Calculated properties

r²SCAN predicts that Sr2GeO4 (strontium orthogermanate) [No. 70] (+1.6% [100] uniaxial strain) (remark: doubtful) has a hole conductivity effective mass (directional harmonic mean) of 1.943 m_e. r²SCAN predicts that BAl6P2As5 [No. 44] has a hole conductivity effective mass (directional harmonic mean) of 0.317 m_e. GGA-PBEsol predicts that PbNiC2O6 [R-3m] has a hole conductivity effective mass (directional harmonic mean) of 3.074 m_e and a maximum spin magnetic moment on a single atom of 1.602 μB. r²SCAN predicts that NbAu3Se3Te [No. 160] has a hole conductivity effective mass (directional harmonic mean) of 0.394 m_e and a median photon energy of the optical transitions of 3.682 eV. MS0 gives AlGa4P3As2 [No. 44] a hole conductivity effective mass (directional harmonic mean) of 0.310 m_e. r2SCAN+D4 predicts that C30H36Br2N2O4 [No. 2] has a hole conductivity effective mass (directional harmonic mean) of 3.389 m_e. r²SCAN predicts that WLiRbO4 [No. 159] (remark: doubtful) has a hole conductivity effective mass (directional harmonic mean) of 3.545 m_e. HSE06+D3 predicts that C4Cl3CoO4Pb [No. 146] (remark: doubtful) has a hole conductivity effective mass (directional harmonic mean) of 4.423 m_e. GGA-PBEsol predicts that Al4SnSiS2 [I-4] has a hole conductivity effective mass (directional harmonic mean) of 0.368 m_e. r²SCAN predicts that NbBiCa2O6 [No. 12] (-2% [010] uniaxial strain) has a hole conductivity effective mass (directional harmonic mean) of 0.539 m_e, a strain-induced change in total energy of 2.981 meV per atom and a σ (uniaxial, tension positive) of -3.185 GPa. SCAN gives MoBiN3 [No. 40] (-2% [100] uniaxial strain) a hole conductivity effective mass (directional harmonic mean) of 0.440 m_e. optB88-vdW gives Cu2Mg2Ba3As4 [No. 164] (remark: doubtful: the gap is so narrow that the bands may be inverted) a hole conductivity effective mass (directional harmonic mean) of 0.100 m_e. r²SCAN gives In3AlP3As [P3m1] (-1.5% biaxial strain in the (0001) plane) a hole conductivity effective mass (directional harmonic mean) of 0.225 m_e, a strain-induced change in total energy of 5.495 meV per atom and an average in-plane stress (σ_xx + σ_yy)/2 (tensile > 0) of -2.377 GPa. r2SCAN+D3(BJ) predicts that C2H6Cl5SeTa [No. 36] (sheared by +1.12% between the [001] and [100] axes) (remark: doubtful: the cell may not be fully relaxed) has a hole conductivity effective mass (directional harmonic mean) of 4.186 m_e, a strain-induced change in total energy of 0.028 meV per atom and a τ_shear of 0.039 GPa. r2SCAN+D3(BJ)-ATM predicts that C12H8AgN5O3 [No. 5] (at p = 1 GPa) (remark: doubtful) has a hole conductivity effective mass (directional harmonic mean) of 3.972 m_e. r²SCAN predicts that IrLiCs2O6 [No. 225] (remark: doubtful) has a hole conductivity effective mass (directional harmonic mean) of 5.419 m_e. r²SCAN predicts that Al3Ga2Sc3P8 [No. 35] ((001) in-plane biaxial strain of -0.8%) has a hole conductivity effective mass (directional harmonic mean) of 1.357 m_e, a strain-induced change in total energy of 0.974 meV per atom and an average in-plane stress (σ_xx + σ_yy)/2 (tensile > 0) of -0.806 GPa. GGA-PBEsol predicts that MnAlBSnO6 [No. 146] (remark: doubtful) has a hole conductivity effective mass (directional harmonic mean) of 2.902 m_e. HLE17 gives AgGdOSe [No. 129] a hole conductivity effective mass (directional harmonic mean) of 0.551 m_e and a maximum spin magnetic moment on a single atom of 6.614 μB. MS1 gives MgNa4Si2Se6 [No. 5] (remark: doubtful) a hole conductivity effective mass (directional harmonic mean) of 1.433 m_e. DFT-LDA predicts that As2Se3 (arsenic(III) selenide) [No. 12] (at p = 3 GPa) has a hole conductivity effective mass (directional harmonic mean) of 0.194 m_e. GGA-PBEsol predicts that ZrAl4GeO10 [No. 38] has a hole conductivity effective mass (directional harmonic mean) of 1.280 m_e. r2SCAN+rVV10 gives Mg2TeCl2 [No. 164] a hole conductivity effective mass (directional harmonic mean) of 0.380 m_e. r²SCAN gives ZnCd2SnSe4 [No. 1] a hole conductivity effective mass (directional harmonic mean) of 0.728 m_e.